Within r2SCAN+rVV10//rev-vdW-DF2, C2H2 on the (001) face of Al/Cu-terminated η2-CuAl in the b < c < a setting (remark: the same calculation in rev-vdW-DF2 missed its lab check on binding energies) is found to have a Gibbs free energy change on adsorption (harmonic) at 200 °C and 10 Pa of -0.85 eV, a Gibbs free energy change on adsorption (harmonic) at 300 °C and 10 Pa of -0.60 eV and a Gibbs free energy change on adsorption (harmonic) at 400 °C and 10 Pa of -0.35 eV.